Computed values

[LAK on r2SCAN geometries] In-Ga-O in the amorphous phase (In:Ga at. ratio 2:1), O atom (bonded to 3 In and 1 Ga at 1.87 to 2.39 Å), melt-quench model no. 5, without defects (remark: such values missed their lab check; a learned potential made the glass): NQCC C_Q for ¹⁷O = 1.95 MHz
[HSE06 on r2SCAN geometries] In-Ga-O in the amorphous phase (In:Ga at. ratio 1:5), O atom (bonded to 3 Ga; 2.88 Å from the defect) at an O vacancy holding one H (charge +1; as H on metal; the missing O was bonded to 3 Ga; nearest metals Ga at 1.9 Å, Ga at 2.2 Å, Ga at 2.5 Å, Ga at 3.4 Å and Ga at 3.4 Å) (remark: such values missed their lab check; a learned potential made the glass; includes a lasting rearrangement of the glass): NQCC C_Q for ¹⁷O = 4.87 MHz
[DFT-r2SCAN] In-Ga-O in the amorphous phase (In:Ga at. ratio 1:2), O atom (bonded to 1 In and 2 Ga; 3.00 Å from the defect) at interstitial H (charge -1; as H on metal; nearest metals Ga at 1.6 Å, Ga at 2.2 Å, Ga at 2.6 Å, In at 2.8 Å and Ga at 3.1 Å) (remark: such values missed their lab check; a learned potential made the glass; usually not the lowest form at this charge): NQCC C_Q for ¹⁷O = 5.35 MHz, quadrupolar asymmetry = 0.75
[LAK on r2SCAN geometries] amorphous In-Ga-Zn-O (In:Ga:Zn = 1:3:2), O atom (bonded to 2 Ga and 1 Zn; 2.87 Å from the defect) at an O vacancy holding two H (charge 0; as two H on metals; the missing O was bonded to 2 Ga and 2 Zn; nearest metals Zn at 1.9 Å, Ga at 2.0 Å, Ga at 2.1 Å, Zn at 2.4 Å and Zn at 3.4 Å) (remark: such values missed their lab check; a learned potential made the glass): NQCC C_Q for ¹⁷O = 4.24 MHz
[LAK on r2SCAN geometries] amorphous In-Ga-Zn-O (In:Ga:Zn = 3:1:2), O atom (bonded to 1 In, 1 Ga and 1 Zn; 2.86 Å from the defect) at an O vacancy holding two H (charge 0; as two H on metals; the missing O was bonded to 1 In and 2 Zn; nearest metals Zn at 2.0 Å, In at 2.0 Å, Zn at 2.3 Å, In at 3.2 Å and Ga at 3.5 Å) (remark: such values missed their lab check; a learned potential made the glass): NQCC C_Q for ¹⁷O = 3.40 MHz
[r2SCAN with semicore states] amorphous In-Zn oxide (In:Zn = 5:1), O atom (bonded to 3 In and 1 Zn at 2.01 to 2.22 Å), defect-free, quenched sample 7 (remark: such values missed their lab check; a learned potential made the glass): NQCC C_Q for ¹⁷O = -1.97 MHz
[LAK on r2SCAN geometries] amorphous In-Ga-Zn-O (In:Ga:Zn = 5:1:3), O atom (bonded to 3 In and 1 Zn; to 2 In and 1 Zn without the defect; 2.82 Å from the defect) at an O vacancy holding two H (charge +2; as one H on metal and a hydroxyl; the missing O was bonded to 2 In and 2 Zn; nearest metals In at 1.9 Å, Zn at 2.1 Å, Zn at 2.2 Å, In at 2.6 Å and Zn at 3.7 Å) (remark: such values missed their lab check; a learned potential made the glass; the sign means little, as η is near 1): NQCC C_Q for ¹⁷O = 2.25 MHz
[HSE06 on r2SCAN geometries] In-Zn-O in the amorphous phase (In:Zn at. ratio 1:1), O atom (bonded to 3 In and 1 Zn; to 3 In without the defect; 3.56 Å from the defect) at an O vacancy (charge +2; the missing O was bonded to 4 In; nearest metals In at 1.7 Å, In at 2.5 Å, In at 2.7 Å, In at 2.7 Å and Zn at 3.5 Å) (remark: such values missed their lab check; a learned potential made the glass; the structure isn't a minimum in HSE06): NQCC C_Q for ¹⁷O = 2.55 MHz
[HSE06 on r2SCAN geometries] amorphous In-Ga-Zn-O (In:Ga:Zn = 2:1:1), O atom (bonded to 2 In, 1 Ga and 1 Zn; 2.76 Å from the defect) at an O vacancy (charge 0; the missing O was bonded to 1 In and 2 Ga; nearest metals Ga at 1.1 Å, Ga at 1.7 Å, In at 2.6 Å, In at 3.0 Å and Zn at 3.3 Å) (remark: such values missed their lab check; a learned potential made the glass; the sign means little, as η is near 1): NQCC C_Q for ¹⁷O = -3.48 MHz
[DFT-r2SCAN] InGaZnO4 (amorphous, quench rate = 3 K/ps), O atom (bonded to 1 In, 1 Ga and 2 Zn; 2.74 Å from the defect) at an O vacancy with one H 4.4 Å away (charge +1; as H on metal; the missing O was bonded to 2 Ga and 1 Zn; the metals nearest to the vacant site are Ga at 1.8 Å, Ga at 2.0 Å, Zn at 2.7 Å, Zn at 2.9 Å and Zn at 3.2 Å) (remark: such values missed their lab check; a learned potential made the glass; the sign means little, as η is near 1): NQCC C_Q for ¹⁷O = 2.53 MHz, quadrupolar asymmetry = 0.94
[LAK on r2SCAN geometries] Ga-Zn-O in the amorphous phase (Ga:Zn at. ratio 5:1), O atom (bonded to 3 Ga at 1.85 to 1.89 Å) (the lower in coupling of 2 such), melt-quench model no. 7, without defects (remark: such values missed their lab check; a learned potential made the glass): NQCC C_Q for ¹⁷O = 4.62 MHz
[DFT-r2SCAN] amorphous Ga-Zn oxide (Ga:Zn = 1:1), O atom (bonded to 2 Ga and 1 Zn; 3.25 Å from the defect) at interstitial H (charge -1; as a hydroxyl; nearest metals Zn at 2.2 Å, Zn at 2.3 Å, Zn at 2.4 Å, Zn at 2.5 Å and Zn at 2.8 Å) (remark: such values missed their lab check; a learned potential made the glass; metals trap two of the electrons; includes a lasting rearrangement of the glass): NQCC C_Q for ¹⁷O = 5.90 MHz, quadrupolar asymmetry = 0.30